Simulation summary

MgSe (space group I-43m) / a fit to the RPA's screening (on r2SCAN's bands) / reciprocal screening length: 1.06 Å⁻¹